DFT results

| crystal | symmetry | case | method | remark | result |
|---|---|---|---|---|---|
| diamond cubic Si | - | substitutional S, neutral, 1e20 defects/cm³ | r²SCAN + T-matrix and Boltzmann transport | this method missed its lab check; rough, as its electronic state depends on the k-points; sensitive to a small gap between the defect's levels | mean phonon-defect scattering rate from the force-constant change alone (1 THz) 1.4 ns⁻¹; mean phonon-defect scattering rate from the force-constant change alone (1.5 THz) 11 ns⁻¹; mean phonon-defect scattering rate from the force-constant change alone (2 THz) 70 ns⁻¹; mean phonon-defect scattering rate from the force-constant change alone (3 THz) 240 ns⁻¹; mean phonon-defect scattering rate from the force-constant change alone (4 THz) 120 ns⁻¹; mean phonon-defect scattering rate from the force-constant change alone (6 THz) 120 ns⁻¹ |
| beta-Si3N4 | P63/m | V on Si's site, charge +1, no free-carrier scattering, 1e20 defects/cm³ | PBEsol (partly with r²SCAN force constants) + T-matrix and Boltzmann transport | the same calculation in r2SCAN missed its lab check on dopants that give free carriers; the defect's scattering is probably a little low; this method makes the pure crystal's conductivity far too high | mean phonon-defect scattering rate from the force-constant change alone (2 THz) 0.42 ns⁻¹; mean phonon-defect scattering rate from the force-constant change alone (3 THz) 3.2 ns⁻¹; mean phonon-defect scattering rate from the force-constant change alone (4 THz) 5.2 ns⁻¹; mean phonon-defect scattering rate from the force-constant change alone (6 THz) 34 ns⁻¹; mean phonon-defect scattering rate from the force-constant change alone (8 THz) 53 ns⁻¹; mean phonon-defect scattering rate from the force-constant change alone (12 THz) 46 ns⁻¹ |
| rutile GeO2 | - | interstitial Mg atom, charge +2, no free-carrier scattering, 1e20 defects/cm³ | PBEsol (partly with r²SCAN force constants) + T-matrix and Boltzmann transport | the same calculation in r2SCAN missed its lab check on dopants that give free carriers; the defect's scattering is probably a little low | mean phonon-defect scattering rate from the force-constant change alone (1.5 THz) 3.6 ns⁻¹; mean phonon-defect scattering rate from the force-constant change alone (2 THz) 12 ns⁻¹; mean phonon-defect scattering rate from the force-constant change alone (3 THz) 78 ns⁻¹; mean phonon-defect scattering rate from the force-constant change alone (4 THz) 200 ns⁻¹; mean phonon-defect scattering rate from the force-constant change alone (6 THz) 140 ns⁻¹; mean phonon-defect scattering rate from the force-constant change alone (8 THz) 120 ns⁻¹ |
| β-Ga2O3 | - | Ba substitutional on Ga, tetrahedral Ga site, charge -1, no free-carrier scattering, 1e20 defects/cm³ | PBEsol (partly with r²SCAN force constants) + T-matrix and Boltzmann transport | the same calculation in r2SCAN missed its lab check on dopants that give free carriers; the defect's scattering is probably a little low; the longest shear waves are probably too slow | mean phonon-defect scattering rate from the force-constant change alone (1 THz) 3.9 ns⁻¹ |